Computed values

Within DFT (PBEsol), LiBa₄AgC₂O₁₀ (I4̄2m, #121) is found to have a B0 of 73 GPa.

Within HSE06+D3(BJ), SnSTe (P6₃mc, #186) (+1% uniaxial strain along [1-100]) is found to have a lowest zone-centre optic mode frequency (negative when imaginary) of 31.47 cm^-1.

Within HSE12, pyrite-type PdN2 (Pa-3) is found to have a calculated band gap of 0.6 eV.

the Y-Pd-Sn compound Y₂PdSn₃ (Cm, #8) was studied in DFT (PBEsol), where its electronic DOS in a window of about ±0.2 eV centered on the Fermi energy equals 0.572 states/eV per atom, its Hill shear modulus equals 29.67 GPa, its Hill-averaged Young's modulus equals 79.29 GPa, its directionally averaged bare plasma frequency equals 2.916 eV, its ρ0λ averaged over transport directions equals 22.11 10⁻¹⁶ Ω m² and its Poisson's ratio νH in the Hill approximation equals 0.336.